Computed values

orthorhombic ordered SnS0.5Se0.5 (Pmm2), -0.75% uniaxial strain along [001] by PBE → energy relative to the unstrained structure 0.192 meV/atom, longitudinal stress in uniaxial tension (+) or compression (−) -0.277 GPa
BiSbSTe2 (Cm), +1.6% biaxial strain in the (100) plane by PBE+D3(BJ) → energy relative to the unstrained structure 3.319 meV/atom, ⟨σ∥⟩ (tension positive) 1.120 GPa
2H-silicon carbide, -1% uniaxial strain along [0001] by MACE-MPA-0+D3(BJ) (machine-learned potential) → energy relative to the unstrained structure 2.074 meV/atom, longitudinal stress in uniaxial tension (+) or compression (−) -6.531 GPa
monoclinic YScTa2O8 (P2), +0.75% biaxial strain in the (010) plane by r2SCAN → energy relative to the unstrained structure 1.308 meV/atom, ⟨σ∥⟩ (tension positive) 2.518 GPa